First-principles data

HISS predicts that an O vacancy holding one H in amorphous InGaZnO4 of low density (4.75 g/cm³) (remark: a learned potential made the glass; not checked against measurements) has a σ(E$_{m}$,min) over sites, metal-bound H → OH, q = +1 of 0.40 eV and a standard deviation over sites of the lowest single-hop migration barrier for H moving between metal atoms, charge state +1 of 0.72 eV.